## hafnium tantalum tin sulfide HfTaSnS6 in No. 8
r2SCAN+rVV10 results
formation energy: -1.20 eV per atom

## Mn5Fe2Co3 in P4/mmm
PET-OMat-S (machine-learned potential) results
formation energy: 0.01 eV per atom

## Gd2S3-type scandium sesquioxide in No. 62
DFT-LDA results
remark: doubtful: it includes the strain energy of another functional's geometry
formation energy: -3.97 eV per atom
experimental value: Sc2O3 (C-type (bcc), Ia-3): formation enthalpy = -1909 kJ/mol (298.15 K)

## Mn3Co4Ga intermetallic in No. 123
BLYP results
remark: doubtful: it includes the strain energy of another functional's geometry
formation energy: -0.02 eV per atom